| crystal | symmetry | functional | refractive index for 589 nm light polarised at an angle of 49° to the a-axis | index of refraction at 589 nm for light polarized 37° from the c-axis | index of refraction at 7° to the b-axis for a wavelength of 589 nm |
|---|---|---|---|---|---|
| AgMnO2 | C2/m | r2SCAN+U shifted to the HSE06 gap | 2.43 | 2.55 | 2.78 |